DFT results

r²SCAN gives a sheet of ReSSe (remark: doubtful) an electron work function of 4.36 eV. LDA gives a sheet of VS2 (vanadium disulfide) (on the lattice of TaS2) an electron work function of 5.87 eV. GGA-PBEsol gives a sheet of Mo3Nb2VS12 (-3% biaxial strain in its plane) an electron work function of 5.97 eV. rev-vdW-DF2 gives a sheet of HfMoS4 (+1.5% biaxial strain in its plane) an electron work function of 6.39 eV.